First-principles data

PBEsol gives PdPt3Fe12 [#139] a lattice parameter a of 5.179 Å, a c of 14.74 Å, a crystal density of 11.44 g cm⁻³, a mean nearest-neighbor separation of 2.589 Å, a shortest Fe nearest-neighbour distance of 2.589 Å and a largest Fe–ligand distance in the first coordination shell of 2.605 Å.

r2SCAN gives defect chalcopyrite mercury thiogallate [#82] a lattice parameter a of 5.586 Å, a c of 10.26 Å, a crystal density of 4.858 g cm⁻³ and a mean nearest-neighbor separation of 2.327 Å. When it is measured, a = 5.507, c = 10.23 Å (tetragonal) and the density is 5 g/cm³ (defect chalcopyrite).